First-principles data

Calculations on Ir5Co3Rh (Imm2, orthorhombic) with DFT-r2SCAN yield a net moment of 0.66 μB/atom.

Calculations on the (10-11) surface plane of Pd2Cr2C (R-3m, rhombohedral) (thickness t = 9.6 Å) with HSEsol yield a net moment of 1.20 μB/atom.

Calculations on the (0001) surface plane of hexagonal U2N3 (thickness t = 5.7 Å) with DFT-HSE06 yield a net moment of 0.60 μB/atom.

Calculations on Ti4Cu5Ag (Cmmm) with DFT-PBEsol yield a net moment of 0.17 μB/atom.

With DFT-PBEsol, we obtain for Ni2Pd4Fe8CuMn (I4/mmm, tetragonal) (remark: doubtful) a net moment of 1.46 μB/atom.

With DFT-PBEsol, we obtain for the (11-20) surface plane of FeMn (P-6m2, hexagonal) (thickness t = 8.5 Å) (remark: doubtful) a net moment of 0.58 μB/atom.

Calculations on a free-standing 2D crystal of CoMnO4 (C2/m, monoclinic) (3L) with r²SCAN+D3(BJ) yield a net moment of 0.67 μB/atom.

With DFT-r2SCAN, we obtain for the (10-10) surface of Pd5Ni (R32) (5.4 Å film) a net moment of 0.50 μB/atom.

With DFT-HSE06, we obtain for a (001) film of NiAu2 (about 13 Å thick, with Ag for the outermost Au) a net moment of 0.33 μB/atom.

With DFT-PBEsol, we obtain for FrK2CrO4 (I-42m) a net moment of 0.12 μB/atom.

With DFT-HSE06, we obtain for a (110)-cut slab of ZnCoIr2 (thickness ~8 Å, Fe replacing the outermost Co atoms) a net moment of 0.56 μB/atom.

With DFT-HSE06, we obtain for a (100)-cut slab of AlMn2Si (around 8 Å in thickness, indices relative to the ordered structure's axes, outermost Al exchanged for Zn) a net moment of 1.61 μB/atom.